| Formula | Symmetry | System | Functional | Result |
|---|---|---|---|---|
| SmZn5 | P6/mmm | - | r2SCAN | E_form -0.29 eV per atom |
| BaSrZr2O6 | Imm2 | +2% uniaxial strain along [100], other dimensions held | rSCAN | average electron effective mass 0.69 m_e |